First-principles data

interstitial oxygen near the interface between amorphous HfO2 and the underlying amorphous In2O3, in a-HfO2 0.0 Å from interface 1, nearest neighbours 1 Hf + 2 O when q = +2, 2 Hf + 1 In when q = -2 / r²SCAN (remark: one site in one model; shallow levels aren't counted) / stable charge state at the VBM of amorphous In2O3: 2 e / stable defect charge for the Fermi level at the bottom of the conduction band of amorphous In2O3: -2 e